Simulation summary

Task: estimate the PBEsol ΔSCF on HSE06 geometries result for a Si atom (bonded to 2 O at 1.61 to 1.62 Å, 1 N at 1.70 Å and 1 Si at 2.33 Å; bonded to the added N; 1.3 Å into the amorphous SiO2 from the interface) at a Si dangling bond (backed by two O and one Si) with added NH2 (charge 0; 1.7 Å into the amorphous SiO2 from the interface) in a stack of SiO₂-covered Si(110) (remark: atoms' shifts narrowly missed their lab check; one small model of the interface; the frozen core made Si's shifts 12% too large in test molecules).
Answer: core-level Si 2p binding-energy shift (relative to the same atom without the defect) 0.11 eV, initial-state part of the Si 2p shift (relative to the same atom without the defect) 0.04 eV and final-state (screening) part of the Si 2p shift (relative to the same atom without the defect) 0.07 eV